First-principles data

r2SCAN meta-GGA predicts that La2LuScO6 (Pm) (remark: doubtful: it includes the strain energy of another functional's geometry) has an energy of mixing ΔE_mix (reference states: LaLuO3 and LaScO3, both in space group P21/m) of 23.94 meV atom⁻¹.